r2SCAN run on Cd2OS (Pnma), Cu at the Cd position (4-fold site), 1 out of 16 finished: energy of substitution = 1.55 eV
PBEsol run on Cu3AsS4 (P-43m), B at the Cu position, 1 out of 12 finished: energy of substitution = -0.11 eV
r2SCAN run on α-Cu3V2O8 (P-1), Te substituting for V, 1 in 4 (remark: doubtful: two programs disagree under PBEsol) finished: energy of substitution = 6.52 eV
HSE06 run on Ti3Pt (Pm-3n), Ca at the Ti position, 1 out of 24 finished: energy of substitution = 2.92 eV
r2SCAN-L run on ilmenite-type MgGeO3 (R-3), Ti substituting for Ge, 1 in 8 (remark: doubtful: it includes the strain energy of another functional's geometry) finished: energy of substitution = -4.28 eV
SOGGA run on GeGa2O4 (Ama2), Al at the Ga position, 1 out of 12 (remark: doubtful: it includes the strain energy of another functional's geometry) finished: energy of substitution = -2.61 eV
PBEsol run on fluorite-type NpH2, Ti at the Np position, 1 out of 8 (remark: not the ground state) finished: energy of substitution = -1.25 eV
r2SCAN run on Lu2Ir2O7 (Fd-3m), N at the O position (next to 4 Lu), 1 out of 28 finished: energy of substitution = 5.01 eV
MACE-MPA-0 (machine-learned potential) run on inverse Heusler Mn2CoGe, Fe at the Ge position, 1 out of 8 finished: energy of substitution = 0.95 eV
r2SCAN+D3(BJ)+SOC run on Cd5Hg3Se6Te2 (P1), As at the Te position (next to 2 Cd and 2 Hg), 1 out of 4 (remark: doubtful: it includes the strain energy of another functional's geometry) finished: energy of substitution = 1.23 eV
PBEsol run on HfZr3N2 (Cmmm), Nb at the Hf position, 1 out of 4 finished: energy of substitution = 0.52 eV
r2SCAN run on AcScO3 (Imma), Sr at the Ac position, 1 out of 8 finished: energy of substitution = 3.85 eV